DFT results

revPBE predicts that an atomically thin sheet of Mo₂S₄SeTeW (remark: doubtful) has an ionization potential of 5.10 eV.
DFT (PBEsol) predicts that an atomically thin sheet of OSSn₂ (-1% biaxial strain in its plane) (remark: doubtful) has an ionization potential of 5.04 eV.